Simulation summary

When the silicon nitride wet-etch step in which aqueous F⁻ with NH₄⁺ breaks the Si-N bond of the model cluster Si(NH₂)F₂-NHSiH₃ (3 extra explicit H2O, [preassociated etchant] = 1 M, associative mechanism) is calculated with ωB97M-V/SMD//B3LYP-D4 (remark: this method missed its lab check), the electronic energy of TS4 (H transfer) relative to the separated reactants is -95.9 kJ mol⁻¹, the electronic energy of the fourth intermediate (an adduct) with respect to the isolated reactants is -123.1 kJ mol⁻¹, the relative electronic energy of the Si–N bond-breaking transition state TS5 (separated reactants as zero) is -90.1 kJ mol⁻¹ and the relative electronic energy of the product complex (separated reactants set to zero) is -143.2 kJ mol⁻¹.